DFT results

InGa2As3 (space group No. 1), neutral Ga self-interstitial, 36-atom cell, from the pure elements; MACE-MPA-0+D3(BJ) (machine-learned potential); formation energy E_f 1.95 eV
TiVMo2O10 (space group No. 75), Mo-site W, 1 in 4; PBE0; computed E_gap (HOMO-LUMO) 3.491 eV; cell spin magnetic moment 2 μ_B; maximum atom-resolved spin moment 1.009 μ_B
thallium oxychloride (space group No. 59), two-dimensional (2D) nanosheet, 1 layer; r2SCAN+D3(BJ); computed minimum direct energy gap 1.761 eV
Mg14NiSn (space group No. 38), neutral Mg monovacancy (site 2 of 7), 32-atom cell, from the pure elements; DFT-PBEsol; formation energy E_f 0.81 eV
CaCuSb (space group No. 194), Sb-site Te, 1 in 8; DFT-PBEsol; energy of substitution 0.07 eV
Cu3Au-type TiIr3, Ti-site Mo, 1 in 8; DFT-HSE06 (remark: doubtful: it includes the strain energy of another functional's geometry); energy of substitution 1.30 eV
TiCrN (space group No. 129), neutral Cr monovacancy, 24-atom cell; DFT-r2SCAN (remark: doubtful); maximum host-atom displacement 0.122 Å
In3Al2As4Sb (space group C2), Zn substituting for Al (next to 4 As), 1 in 6; DFT-r2SCAN; lattice constant a 5.988 Å; length of lattice vector b 30.38 Å; lattice constant c 4.208 Å; average distance from the dopant site to its 4 nearest neighbors 2.497 Å; relative change in volume per atom -0.120 %
calcium ruthenium trioxide (space group No. 167); DFT-PBEsol; lattice constant a 5.481 Å; lattice constant c 12.85 Å; mass density 5.636 g/cm³; mean NN distance 2.028 Å; minimum atomic pair distance r_min 1.971 Å
La4RhGa3 (space group No. 25), La-site Sc (next to 7 Ga), 1 in 16; DFT-r2SCAN; lattice constant a 4.257 Å; length of lattice vector b 4.475 Å; lattice constant c 11.00 Å; average distance from the dopant site to its 7 nearest neighbors 3.068 Å; relative change in volume per atom -1.974 %
La2FeAlO6 (space group I4/m); DFT-PBEsol (remark: not the ground state); maximum atom-resolved spin moment 3.872 μ_B
In2Al3GaP4As2 (space group No. 5); DFT (LDA); hole effective mass mh* harmonically averaged over directions 0.202 m0